First-principles data

| Formula | Space group | Functional | Result |
|---|---|---|---|
| Ca4Ga2N | I41/amd | r2SCAN | interband ε$_{2}$ at 3 eV 11; interband ε$_{2}$ at 5 eV 4.9 |
| TiTa$_{3}$C$_{4}$ | Pm$\bar{3}$m | r2SCAN | interband ε$_{2}$ at 3 eV 6.6; interband ε$_{2}$ at 5 eV 13 |
| SrCaRh2In4 | Amm2 | r2SCAN | interband ε$_{2}$ at 0.5 eV 43; interband ε$_{2}$ at 0.75 eV 33; interband ε$_{2}$ at 1 eV 27; interband ε$_{2}$ at 1.25 eV 28; interband ε$_{2}$ at 1.5 eV 19; interband ε$_{2}$ at 2 eV 10 |
| BaMgPd | Pnma | r2SCAN | interband ε$_{2}$ at 0.5 eV 57; interband ε$_{2}$ at 0.75 eV 47; interband ε$_{2}$ at 1 eV 36; interband ε$_{2}$ at 1.25 eV 24; interband ε$_{2}$ at 1.5 eV 17; interband ε$_{2}$ at 2 eV 9.5 |
| TaAlB | Cmcm | r2SCAN | interband ε$_{2}$ at 3 eV 20; interband ε$_{2}$ at 5 eV 15 |
| Zn$_{2}$In | Fd$\bar{3}$m | r2SCAN | interband ε$_{2}$ at 3 eV 2.5; interband ε$_{2}$ at 5 eV 0.66 |
| Sr3Zn3Ge2 | Cmcm | r2SCAN | interband ε$_{2}$ at 3 eV 9.6; interband ε$_{2}$ at 5 eV 5.1 |
| YPtP | P6$_{3}$/mmc | r2SCAN | interband ε$_{2}$ at 0.5 eV 17; interband ε$_{2}$ at 0.75 eV 26; interband ε$_{2}$ at 1 eV 17; interband ε$_{2}$ at 1.25 eV 18; interband ε$_{2}$ at 1.5 eV 17; interband ε$_{2}$ at 2 eV 12 |